We ran DFT-r2SCAN on the V2GeN (20-21) surface in P6_3/mmc and found that its surface energy is 1.60 J m-2. When La12Co6Cu in Im-3 is calculated with DFT-r2SCAN (remark: the magnetic order is undecided), the total magnetic moment per atom is 0.04 Bohr magnetons per atom. We ran r2SCAN+rVV10 on the Rb2Te2 (031) surface in Pbam and found that its surface energy is 0.32 J m-2. We ran DFT-HSE06 on Ra2GeS4 in Pnma and found that its computed smallest direct band-gap energy Eg,dir is 3.53 eV. When the (21-30) surface of ScGaO3 in P63cm is calculated with DFT-r2SCAN, the surface energy is 1.29 J m-2. We ran DFT-r2SCAN on Cu3PO4 in P-3m1 and found that its volume per atom is 11.4 Å^3/atom. We ran r2SCAN+U on PtCrO4 in Cmmm and found that its heat of formation is -1.41 eV per atom. We ran AFQMC on the volume (with the RPA's size correction and r2SCAN's curve) on Cs2LiAlF6 in P-3m1 and found that its AFQMC bulk modulus is 29 GPa and its equilibrium volume V0 from auxiliary-field QMC is 16.24 Å^3/atom. When the spinel CdAl2O4 (311) surface in Fd-3m is calculated with DFT-r2SCAN, the surface energy is 1.37 J m-2. We ran diffusion Monte Carlo on cohesion (with LDA's fixed nodes) on Ba3(BO3)As in P6_3/mmc and found that its atomisation energy per atom calculated with diffusion QMC is 5.48 eV per atom. When NaZn2InTe4 in I-42m is calculated with DFT-HSE06, the computed smallest direct band-gap energy Eg,dir is 1.92 eV. We ran PBEsol+DMFT at 600 K with a fixed double counting, paramagnetic on ScCoSn in Pnma and found that its Eg (DMFT, paramagnetic) is 0.0 eV, its ratio of the DMFT effective mass to the band mass is 1.40, its Sommerfeld parameter γ per f.u. in dynamical mean-field theory (DMFT) is 5.2 mJ/(mol K²), its instantaneous local moment from dynamical mean-field theory is 1.448 μ_B and its DMFT persistent local moment is 0.27 μ_B. We ran r2SCAN+rVV10 on Cs2K4Co2O5 in P4_2/mnm and found that its modulus of rigidity is 8 GPa and its Young's modulus of elasticity is 23 GPa. We ran DFT-r2SCAN on the C15 NaPt2 (311) surface in Fd-3m and found that its work function φ is 4.42 eV. When the (100) surface of CaCu3Ni4O12 in Im-3 is calculated with DFT-r2SCAN, the surface energy is 1.97 J m-2. We ran DFT-r2SCAN on Mg4Rh3Ag in R-3m and found that its volume per atom is 15.3 Å^3/atom.